Relaxed structures from a DFT study of the etch step (*O)SiF3 + SF4(g) → *OSF3 + SiF4(g) (SF4 breaking the last Si-O back bond; once the site has reacted with 1 HF) on α-quartz SiO2(0001) with 9.7 geminal silanols per nm²

They can include metastable forms, forms that only their symmetry keeps from distorting, and reference structures, such as a clean host or a free molecule. Many lattices were held, and may come from another functional. Learned potentials proposed many of the starting structures, and made any amorphous part.

A slab (7 F, 27 H, 82 O, 1 S and 35 Si atoms), relaxed in r2SCAN+rVV10 with the first 56 atoms held:
152
Lattice="12.8783 0 0 -6.4392 11.153 0 0 0 27.5" pbc="T T F"
O 4.898 0.035 6
H 0.004 0.703 6.009
O 0.299 1.628 6
H 8.283 2.296 6.009
O 8.578 3.221 6
H 3.683 3.89 6.009
O 3.978 4.815 6
H -0.916 5.483 6.009
O -0.621 6.408 6
H 7.363 7.076 6.009
O 7.658 8.001 6
H 2.764 8.669 6.009
O 3.058 9.595 6
H -1.836 10.263 6.009
H 6.634 0.006 6.192
H 2.035 1.599 6.192
H 10.314 3.192 6.192
H 5.714 4.786 6.192
H 1.115 6.379 6.192
H -3.484 7.972 6.192
H 4.794 9.565 6.192
O 7.541 0.274 6.441
O 2.942 1.867 6.441
O -1.658 3.46 6.441
O 6.621 5.053 6.441
O 2.022 6.647 6.441
O -2.578 8.24 6.441
O 5.701 9.833 6.441
Si 4.106 0.968 7.098
Si -0.493 2.562 7.098
Si 7.786 4.155 7.098
Si 3.187 5.748 7.098
Si -1.413 7.341 7.098
Si 6.866 8.935 7.098
Si 2.267 10.528 7.098
O 9.677 0.513 7.697
O 5.077 2.107 7.697
O 0.478 3.7 7.697
O 8.757 5.293 7.697
O 4.157 6.887 7.697
O -0.442 8.48 7.697
O -5.042 10.073 7.697
O -0.869 1.538 8.291
O 7.41 3.131 8.291
O 2.81 4.724 8.291
O -1.789 6.317 8.291
O 6.49 7.911 8.291
O 1.891 9.504 8.291
O -2.709 11.097 8.291
Si 10.744 0.739 8.89
Si 6.144 2.333 8.89
Si 1.545 3.926 8.89
Si -3.054 5.519 8.89
Si 5.225 7.113 8.89
Si 0.625 8.706 8.89
Si -3.974 10.299 8.89
O 6.627 0.91 9.478
O 2.051 2.52 9.505
O 10.294 4.108 9.507
O 5.71 5.692 9.471
O 1.084 7.284 9.494
O -3.486 8.887 9.482
O 4.8 10.469 9.462
O 10.052 1.57 10.088
O 5.481 3.162 10.104
O 0.857 4.76 10.093
O 9.136 6.385 10.093
O 4.517 7.934 10.082
O -0.067 9.533 10.089
O -4.655 11.135 10.091
Si 1.739 1.473 10.698
Si 10.001 3.059 10.705
Si 5.438 4.665 10.687
Si 0.828 6.25 10.71
Si -3.733 7.88 10.721
Si 4.457 9.437 10.656
Si -0.13 11.029 10.679
O 2.977 9.697 11.242
O 4.829 0.092 11.285
O 0.26 1.691 11.304
O 3.975 4.853 11.341
O 8.538 3.269 11.353
O -0.593 6.448 11.445
O 7.752 8.222 11.476
O -1.751 3.27 11.847
O 6.573 4.929 11.807
O 1.985 6.484 11.814
O -2.554 8.098 11.798
O 5.542 9.634 11.83
O 7.392 0.087 11.861
O 2.828 1.655 11.889
Si 2.311 10.579 12.424
Si 4.136 0.923 12.481
Si -0.442 2.572 12.467
Si 7.851 4.212 12.48
Si 3.27 5.773 12.467
Si -1.326 7.381 12.548
Si 6.862 9.046 12.539
O 9.777 0.562 12.919
O 0.63 3.653 12.995
O 8.949 5.265 13.007
O 4.327 6.857 12.999
O 5.191 1.992 13.065
O -0.296 8.488 13.122
O -5.196 10.367 13.113
H -5.812 11.043 13.449
O -0.825 1.601 13.707
O 2.821 4.883 13.742
O 1.996 9.647 13.706
O -2.681 11.082 13.7
O 7.353 3.354 13.751
O -1.827 6.552 13.834
O 6.456 8.131 13.796
Si 10.737 0.785 14.215
Si 6.174 2.396 14.291
Si 1.56 4.02 14.266
Si -2.978 5.51 14.312
Si 5.247 7.19 14.297
Si 0.767 8.791 14.307
F -3.767 8.712 14.353
Si -3.571 10.232 14.711
O -2.057 4.249 14.785
O 4.946 10.608 14.826
O 6.024 5.925 14.942
O 7.016 1.212 14.992
O 2.28 2.736 14.963
O 1.478 7.49 14.956
H 10.403 3.428 15.122
H 4.51 9.784 15.112
H 6.7 0.316 15.241
H 4.27 3.165 15.154
H -0.307 4.716 15.238
H 5.604 5.09 15.215
H 1.037 6.639 15.163
H 8.944 1.589 15.28
O 9.911 1.723 15.268
O 0.656 4.901 15.3
H 3.354 7.785 15.325
O 5.223 3.224 15.351
H 8.049 6.161 15.374
O 4.306 8.003 15.355
O 0.085 9.768 15.422
O 8.992 6.013 15.542
F -4.716 10.988 15.492
H 1.995 2.422 15.834
H -0.803 9.595 15.766
F -2.553 10.039 15.962
S 4.167 1.286 17.54
F 2.624 2.058 17.594
F 5.644 0.559 17.688
F 4.684 2.441 18.44
F 3.619 0.308 18.614

A slab (7 F, 27 H, 82 O, 1 S and 35 Si atoms), relaxed in r2SCAN+rVV10 with the first 56 atoms held:
152
Lattice="12.8783 0 0 -6.4392 11.153 0 0 0 27.5" pbc="T T F"
O 4.898 0.035 6
H 0.004 0.703 6.009
O 0.299 1.628 6
H 8.283 2.296 6.009
O 8.578 3.221 6
H 3.683 3.89 6.009
O 3.978 4.815 6
H -0.916 5.483 6.009
O -0.621 6.408 6
H 7.363 7.076 6.009
O 7.658 8.001 6
H 2.764 8.669 6.009
O 3.058 9.595 6
H -1.836 10.263 6.009
H 6.634 0.006 6.192
H 2.035 1.599 6.192
H 10.314 3.192 6.192
H 5.714 4.786 6.192
H 1.115 6.379 6.192
H -3.484 7.972 6.192
H 4.794 9.565 6.192
O 7.541 0.274 6.441
O 2.942 1.867 6.441
O -1.658 3.46 6.441
O 6.621 5.053 6.441
O 2.022 6.647 6.441
O -2.578 8.24 6.441
O 5.701 9.833 6.441
Si 4.106 0.968 7.098
Si -0.493 2.562 7.098
Si 7.786 4.155 7.098
Si 3.187 5.748 7.098
Si -1.413 7.341 7.098
Si 6.866 8.935 7.098
Si 2.267 10.528 7.098
O 9.677 0.513 7.697
O 5.077 2.107 7.697
O 0.478 3.7 7.697
O 8.757 5.293 7.697
O 4.157 6.887 7.697
O -0.442 8.48 7.697
O -5.042 10.073 7.697
O -0.869 1.538 8.291
O 7.41 3.131 8.291
O 2.81 4.724 8.291
O -1.789 6.317 8.291
O 6.49 7.911 8.291
O 1.891 9.504 8.291
O -2.709 11.097 8.291
Si 10.744 0.739 8.89
Si 6.144 2.333 8.89
Si 1.545 3.926 8.89
Si -3.054 5.519 8.89
Si 5.225 7.113 8.89
Si 0.625 8.706 8.89
Si -3.974 10.299 8.89
O 6.626 0.912 9.48
O 2.055 2.525 9.514
O 10.315 4.102 9.477
O 5.697 5.693 9.484
O 1.093 7.298 9.524
O -3.486 8.885 9.478
O 4.8 10.47 9.464
O 10.031 1.562 10.076
O 5.478 3.161 10.105
O 0.852 4.767 10.085
O 9.143 6.379 10.097
O 4.501 7.932 10.073
O -0.072 9.546 10.086
O -4.644 11.142 10.093
Si 4.442 9.432 10.648
Si 1.75 1.477 10.708
Si 9.977 3.059 10.665
Si 5.42 4.66 10.696
Si 0.829 6.247 10.727
Si -3.738 7.878 10.718
Si -0.125 11.039 10.688
O 2.962 9.694 11.231
O 4.853 0.129 11.332
O 0.263 1.702 11.303
O 8.504 3.308 11.264
O 3.957 4.829 11.355
O -0.602 6.451 11.445
O 7.734 8.206 11.448
O -1.807 3.245 11.836
O 6.544 4.929 11.828
O -2.568 8.105 11.805
O 5.514 9.611 11.831
O 7.408 0.105 11.861
O 2.834 1.67 11.905
O 1.974 6.444 11.855
Si -0.473 2.591 12.436
Si 7.855 4.215 12.438
Si 2.321 10.584 12.419
Si 4.154 0.972 12.52
Si 3.256 5.717 12.51
Si -1.335 7.385 12.547
Si 6.856 9.041 12.516
O 9.81 0.55 12.91
O 0.539 3.738 12.933
O 8.95 5.273 12.962
O -5.201 10.363 13.043
O 5.189 2.044 13.134
O 4.318 6.789 13.057
O -0.291 8.482 13.118
H -5.822 11.022 13.395
O -0.809 1.635 13.711
O 7.435 3.297 13.689
O 1.996 9.661 13.704
O -2.668 11.129 13.74
O 2.796 4.8 13.769
O -1.848 6.566 13.835
O 6.466 8.121 13.774
Si 10.759 0.79 14.21
Si 1.46 4.029 14.23
Si 6.244 2.412 14.316
Si -3.009 5.522 14.289
Si 5.272 7.18 14.312
Si 0.779 8.784 14.297
F -3.694 8.8 14.512
O -2.092 4.262 14.774
Si -3.484 10.32 14.829
O 4.993 10.63 14.828
O 1.948 2.647 14.95
O 7.026 1.18 15.009
O 6.068 5.951 14.991
O 1.492 7.495 14.958
H 1.267 1.976 15.088
H 10.369 3.442 15.111
H 1.049 6.632 15.129
H 4.571 9.79 15.099
H 6.702 0.269 15.189
H -0.359 4.802 15.221
O 0.605 4.99 15.238
H 5.695 5.076 15.229
H 8.954 1.562 15.278
O 9.919 1.715 15.262
H 7.992 6.139 15.343
H 3.39 7.811 15.331
O 5.482 3.36 15.402
O 4.34 8.033 15.353
O 0.087 9.76 15.414
O 8.946 6.032 15.502
F -4.735 11.041 15.472
H -0.774 9.562 15.804
F -2.509 10.255 16.1
H 5.163 2.975 16.235
S 2.675 2.098 17.613
F 4.413 2.289 17.636
F 2.604 3.65 17.641
F 1.036 2.051 17.741
F 2.781 1.806 19.136

A slab (7 F, 27 H, 82 O, 1 S and 35 Si atoms), relaxed in r2SCAN+rVV10 with the first 56 atoms held:
152
Lattice="12.8783 0 0 -6.4392 11.153 0 0 0 27.5" pbc="T T F"
O 4.898 0.035 6
H 0.004 0.703 6.009
O 0.299 1.628 6
H 8.283 2.296 6.009
O 8.578 3.221 6
H 3.683 3.89 6.009
O 3.978 4.815 6
H -0.916 5.483 6.009
O -0.621 6.408 6
H 7.363 7.076 6.009
O 7.658 8.001 6
H 2.764 8.669 6.009
O 3.058 9.595 6
H -1.836 10.263 6.009
H 6.634 0.006 6.192
H 2.035 1.599 6.192
H 10.314 3.192 6.192
H 5.714 4.786 6.192
H 1.115 6.379 6.192
H -3.484 7.972 6.192
H 4.794 9.565 6.192
O 7.541 0.274 6.441
O 2.942 1.867 6.441
O -1.658 3.46 6.441
O 6.621 5.053 6.441
O 2.022 6.647 6.441
O -2.578 8.24 6.441
O 5.701 9.833 6.441
Si 4.106 0.968 7.098
Si -0.493 2.562 7.098
Si 7.786 4.155 7.098
Si 3.187 5.748 7.098
Si -1.413 7.341 7.098
Si 6.866 8.935 7.098
Si 2.267 10.528 7.098
O 9.677 0.513 7.697
O 5.077 2.107 7.697
O 0.478 3.7 7.697
O 8.757 5.293 7.697
O 4.157 6.887 7.697
O -0.442 8.48 7.697
O -5.042 10.073 7.697
O -0.869 1.538 8.291
O 7.41 3.131 8.291
O 2.81 4.724 8.291
O -1.789 6.317 8.291
O 6.49 7.911 8.291
O 1.891 9.504 8.291
O -2.709 11.097 8.291
Si 10.744 0.739 8.89
Si 6.144 2.333 8.89
Si 1.545 3.926 8.89
Si -3.054 5.519 8.89
Si 5.225 7.113 8.89
Si 0.625 8.706 8.89
Si -3.974 10.299 8.89
O 6.634 0.911 9.475
O 2.049 2.516 9.496
O 10.298 4.109 9.506
O 5.706 5.692 9.475
O 1.081 7.284 9.497
O -3.492 8.884 9.48
O 4.797 10.47 9.466
O 10.05 1.57 10.086
O 5.48 3.16 10.105
O 0.859 4.756 10.094
O 9.134 6.383 10.093
O 4.527 7.937 10.087
O -0.066 9.536 10.088
O -4.651 11.133 10.096
Si 1.744 1.476 10.695
Si 9.999 3.059 10.702
Si 5.434 4.662 10.691
Si 0.827 6.246 10.711
Si -3.731 7.877 10.72
Si 4.465 9.439 10.664
Si -0.125 11.032 10.676
O 4.837 0.107 11.28
O 0.266 1.69 11.308
O 8.535 3.273 11.343
O 3.97 4.848 11.342
O 2.99 9.687 11.265
O -0.598 6.433 11.442
O 7.76 8.219 11.488
O -1.756 3.261 11.848
O 6.567 4.923 11.813
O 1.983 6.48 11.815
O -2.546 8.099 11.788
O 5.564 9.649 11.827
O 7.4 0.085 11.857
O 2.835 1.669 11.879
Si 2.312 10.577 12.434
Si 4.136 0.927 12.481
Si -0.442 2.572 12.466
Si 7.851 4.206 12.479
Si 3.265 5.765 12.471
Si -1.326 7.374 12.542
Si 6.862 9.031 12.549
O 9.78 0.56 12.925
O 0.617 3.661 12.995
O 8.947 5.264 13.001
O 4.322 6.85 13.002
O 5.187 1.978 13.097
O -0.284 8.475 13.104
O -5.194 10.355 13.154
H -5.817 11.048 13.444
O -0.816 1.594 13.707
O 7.369 3.336 13.746
O 2.813 4.881 13.747
O 1.984 9.658 13.723
O -2.715 11.062 13.664
O -1.834 6.556 13.833
O 6.44 8.128 13.802
Si 10.742 0.783 14.219
Si 6.18 2.402 14.309
Si 1.557 4.012 14.266
Si -2.984 5.512 14.308
Si 5.235 7.18 14.305
F -3.816 8.683 14.306
Si 0.753 8.791 14.306
Si -3.655 10.219 14.64
O -2.061 4.252 14.78
O 4.948 10.607 14.834
O 2.287 2.723 14.94
O 7.009 1.204 15.009
O 6.013 5.924 14.957
O 1.471 7.498 14.966
H 10.399 3.432 15.119
H 4.51 9.779 15.109
H 6.683 0.3 15.213
H -0.311 4.711 15.236
H 5.61 5.065 15.194
H 1.033 6.646 15.175
H 8.951 1.592 15.282
O 9.919 1.725 15.271
O 5.287 3.297 15.35
O 0.654 4.887 15.307
H 3.342 7.787 15.326
H 4.337 3.095 15.38
H 8.038 6.15 15.374
O 4.293 8.006 15.353
O 0.027 9.755 15.406
O 8.984 6.011 15.538
F -4.753 10.993 15.484
H 1.903 2.239 15.679
H -0.901 9.607 15.65
F -2.617 10.003 15.89
F 3.162 1.743 17.373
F 5.155 0.714 17.486
S 3.823 0.426 18.244
F -1.808 10.433 19.116
F 3.974 1.399 19.451

A slab (7 F, 27 H, 82 O, 1 S and 35 Si atoms), relaxed in r2SCAN+rVV10 with the first 56 atoms held:
152
Lattice="12.8783 0 0 -6.4392 11.153 0 0 0 27.5" pbc="T T F"
O 4.898 0.035 6
H 0.004 0.703 6.009
O 0.299 1.628 6
H 8.283 2.296 6.009
O 8.578 3.221 6
H 3.683 3.89 6.009
O 3.978 4.815 6
H -0.916 5.483 6.009
O -0.621 6.408 6
H 7.363 7.076 6.009
O 7.658 8.001 6
H 2.764 8.669 6.009
O 3.058 9.595 6
H -1.836 10.263 6.009
H 6.634 0.006 6.192
H 2.035 1.599 6.192
H 10.314 3.192 6.192
H 5.714 4.786 6.192
H 1.115 6.379 6.192
H -3.484 7.972 6.192
H 4.794 9.565 6.192
O 7.541 0.274 6.441
O 2.942 1.867 6.441
O -1.658 3.46 6.441
O 6.621 5.053 6.441
O 2.022 6.647 6.441
O -2.578 8.24 6.441
O 5.701 9.833 6.441
Si 4.106 0.968 7.098
Si -0.493 2.562 7.098
Si 7.786 4.155 7.098
Si 3.187 5.748 7.098
Si -1.413 7.341 7.098
Si 6.866 8.935 7.098
Si 2.267 10.528 7.098
O 9.677 0.513 7.697
O 5.077 2.107 7.697
O 0.478 3.7 7.697
O 8.757 5.293 7.697
O 4.157 6.887 7.697
O -0.442 8.48 7.697
O -5.042 10.073 7.697
O -0.869 1.538 8.291
O 7.41 3.131 8.291
O 2.81 4.724 8.291
O -1.789 6.317 8.291
O 6.49 7.911 8.291
O 1.891 9.504 8.291
O -2.709 11.097 8.291
Si 10.744 0.739 8.89
Si 6.144 2.333 8.89
Si 1.545 3.926 8.89
Si -3.054 5.519 8.89
Si 5.225 7.113 8.89
Si 0.625 8.706 8.89
Si -3.974 10.299 8.89
O 6.624 0.912 9.482
O 2.055 2.525 9.514
O 10.316 4.102 9.477
O 5.698 5.693 9.484
O 1.093 7.298 9.523
O -3.485 8.885 9.478
O 4.801 10.47 9.464
O 10.032 1.563 10.075
O 5.477 3.162 10.104
O 0.852 4.767 10.085
O 9.143 6.379 10.097
O 4.5 7.931 10.072
O -0.074 9.546 10.086
O -4.644 11.142 10.093
Si 4.442 9.431 10.647
Si 1.749 1.477 10.708
Si 9.979 3.06 10.665
Si 5.42 4.66 10.696
Si 0.829 6.247 10.726
Si -3.739 7.878 10.718
Si -0.128 11.038 10.689
O 2.96 9.695 11.227
O 4.85 0.126 11.335
O 0.262 1.701 11.303
O 8.506 3.31 11.263
O 3.956 4.83 11.355
O -0.603 6.451 11.444
O 7.733 8.207 11.448
O -1.805 3.247 11.836
O 6.544 4.929 11.828
O -2.568 8.106 11.806
O 5.511 9.609 11.832
O 7.406 0.103 11.862
O 2.834 1.672 11.904
O 1.973 6.445 11.855
Si -0.472 2.59 12.437
Si 7.857 4.218 12.436
Si 2.32 10.583 12.417
Si 4.156 0.978 12.519
Si 3.256 5.719 12.509
Si -1.335 7.386 12.546
Si 6.856 9.043 12.516
O 9.809 0.549 12.905
O 0.543 3.734 12.934
O 8.95 5.278 12.959
O -5.203 10.365 13.041
O 5.195 2.053 13.121
O 4.317 6.792 13.055
O -0.289 8.482 13.116
H -5.823 11.02 13.4
O -0.812 1.635 13.711
O 7.44 3.301 13.689
O 2 9.657 13.702
O 2.797 4.802 13.769
O -1.846 6.567 13.836
O 6.468 8.121 13.774
O -2.663 11.147 13.751
Si 10.755 0.791 14.207
Si 1.463 4.029 14.231
Si 6.247 2.414 14.309
Si -3.01 5.525 14.288
Si 5.271 7.182 14.311
Si 0.782 8.781 14.294
F -3.675 8.818 14.53
O -2.095 4.263 14.772
Si -3.469 10.338 14.847
O 4.987 10.63 14.827
O 7.025 1.179 15.001
O 1.958 2.652 14.955
O 6.063 5.95 14.992
O 1.493 7.49 14.955
H 1.28 1.981 15.106
H 10.364 3.441 15.104
H 1.047 6.627 15.125
H 4.565 9.791 15.097
H 6.7 0.27 15.183
H -0.363 4.801 15.212
O 0.602 4.989 15.236
H 5.689 5.075 15.225
H 8.947 1.561 15.269
O 9.911 1.717 15.255
H 7.991 6.141 15.341
H 3.39 7.808 15.332
O 5.479 3.356 15.396
O 4.338 8.034 15.352
O 0.093 9.757 15.412
O 8.945 6.038 15.499
F -4.729 11.052 15.478
H -0.757 9.549 15.819
F -2.498 10.283 16.12
H 5.193 2.97 16.241
S 2.719 2.126 17.627
F 4.462 2.269 17.644
F 2.691 3.68 17.629
F 1.081 2.126 17.765
F 2.824 1.853 19.154

A slab (3 F, 27 H, 82 O, 1 S and 34 Si atoms), relaxed in r2SCAN+rVV10 with the first 56 atoms held:
147
Lattice="12.8783 0 0 -6.4392 11.153 0 0 0 27.5" pbc="T T F"
O 4.898 0.035 6
H 0.004 0.703 6.009
O 0.299 1.628 6
H 8.283 2.296 6.009
O 8.578 3.221 6
H 3.683 3.89 6.009
O 3.978 4.815 6
H -0.916 5.483 6.009
O -0.621 6.408 6
H 7.363 7.076 6.009
O 7.658 8.001 6
H 2.764 8.669 6.009
O 3.058 9.595 6
H -1.836 10.263 6.009
H 6.634 0.006 6.192
H 2.035 1.599 6.192
H 10.314 3.192 6.192
H 5.714 4.786 6.192
H 1.115 6.379 6.192
H -3.484 7.972 6.192
H 4.794 9.565 6.192
O 7.541 0.274 6.441
O 2.942 1.867 6.441
O -1.658 3.46 6.441
O 6.621 5.053 6.441
O 2.022 6.647 6.441
O -2.578 8.24 6.441
O 5.701 9.833 6.441
Si 4.106 0.968 7.098
Si -0.493 2.562 7.098
Si 7.786 4.155 7.098
Si 3.187 5.748 7.098
Si -1.413 7.341 7.098
Si 6.866 8.935 7.098
Si 2.267 10.528 7.098
O 9.677 0.513 7.697
O 5.077 2.107 7.697
O 0.478 3.7 7.697
O 8.757 5.293 7.697
O 4.157 6.887 7.697
O -0.442 8.48 7.697
O -5.042 10.073 7.697
O -0.869 1.538 8.291
O 7.41 3.131 8.291
O 2.81 4.724 8.291
O -1.789 6.317 8.291
O 6.49 7.911 8.291
O 1.891 9.504 8.291
O -2.709 11.097 8.291
Si 10.744 0.739 8.89
Si 6.144 2.333 8.89
Si 1.545 3.926 8.89
Si -3.054 5.519 8.89
Si 5.225 7.113 8.89
Si 0.625 8.706 8.89
Si -3.974 10.299 8.89
O 6.641 0.916 9.476
O 2.051 2.531 9.528
O 10.311 4.098 9.47
O 5.7 5.691 9.479
O 1.097 7.302 9.526
O -3.492 8.884 9.486
O 4.803 10.47 9.465
O 10.03 1.561 10.077
O 5.473 3.158 10.107
O 0.84 4.775 10.076
O 9.149 6.37 10.102
O 4.496 7.93 10.068
O -0.071 9.551 10.088
O -4.644 11.147 10.089
Si 4.441 9.43 10.648
Si 1.739 1.476 10.72
Si 9.975 3.059 10.661
Si 5.408 4.661 10.688
Si 0.815 6.25 10.723
Si -3.778 7.87 10.714
Si -0.107 11.046 10.686
O 2.953 9.697 11.215
O 4.874 0.158 11.328
O 0.251 1.712 11.303
O 8.497 3.305 11.255
O 3.943 4.843 11.338
O -0.627 6.485 11.42
O 7.668 8.148 11.403
O -1.819 3.257 11.836
O 6.524 4.917 11.832
O -2.627 8.111 11.835
O 5.487 9.596 11.849
O 7.421 0.11 11.865
O 2.844 1.668 11.903
O 1.945 6.438 11.87
Si -0.481 2.597 12.439
Si 7.83 4.19 12.431
Si 2.331 10.576 12.418
Si 4.152 0.961 12.526
Si 3.241 5.715 12.506
Si -1.358 7.406 12.53
Si 6.86 9.052 12.497
O 9.828 0.518 12.933
O 0.522 3.77 12.905
O 8.915 5.259 12.973
O -5.235 10.367 12.957
O 4.291 6.801 13.052
O -0.306 8.49 13.119
H -4.297 10.367 13.209
O 5.154 1.975 13.261
O -2.79 10.987 13.629
O -0.852 1.72 13.749
O 7.416 3.276 13.683
O 1.988 9.623 13.681
O 2.801 4.782 13.757
O -1.859 6.567 13.819
O 6.481 8.11 13.761
Si 10.752 0.836 14.238
Si 1.466 3.992 14.204
Si -3.036 5.548 14.264
Si 5.251 7.216 14.288
Si 0.787 8.745 14.285
Si 6.26 2.393 14.388
H 1.252 1.912 14.948
O 1.928 2.595 14.875
O -2.203 4.325 14.916
O 7.121 1.141 14.964
O 5.897 5.9 15.006
O 1.461 7.464 14.988
F -2.655 9.234 15.028
O 4.924 10.723 14.991
H 10.281 3.434 15.101
H 1.051 6.568 15.1
H 4.535 9.84 15.133
H 8.912 1.612 15.243
O 9.868 1.819 15.214
H -0.335 4.784 15.233
O 0.625 4.971 15.224
H 6.858 5.964 15.164
H 6.777 0.285 15.274
O 8.788 6.211 15.334
H 3.383 7.832 15.322
O 4.325 8.081 15.322
S -2.48 10.774 15.292
O 0.079 9.701 15.433
H 5.435 4.146 15.47
O 5.55 3.186 15.591
F -3.971 11.09 15.629
H 9.098 6.381 16.227
H -0.142 9.323 16.29
F -2.273 10.344 16.936
